crystal  space group  system  theory  remark  result
ZrWMo2S8  P-6m2, No. 187  neutral Mo vacancy, 36-atom cell, from the pure elements  HSE06  doubtful: it includes the strain energy of another functional's geometry  formation energy 6.55 eV
Au13Ag3  Amm2, No. 38  -  r2SCAN  -  density of states within about 0.4 eV of the Fermi level 0.266 states/eV per atom
TaSSe  -  substitutional Cl on the S site in a sheet, 1 in 12  LDA  -  work function 5.86 eV
Y2RhNiAl  -  (100) thin film, about 8 Å thick (on the ordered crystal's own axes), with Ga for the outermost Al  PBEsol+DMFT  -  calculated band gap 0.00 eV
Pd6BiAs  C2/m, No. 12  -  SCAN+rVV10  -  density of states within about 0.4 eV of the Fermi level 0.589 states/eV per atom
FrCdI3(110) surface  C2/m, No. 12  17.4 Å film  MS1  doubtful: it includes the strain energy of another functional's geometry  surface energy 0.07 J/m²
CaPd4P2  P42/mnm, No. 136  -  HSE06  -  calculated band gap 0.00 eV
Mn2FePtNi2  P4mm  (110) surface, 7.7 Å film  EV93  -  work function 3.97 eV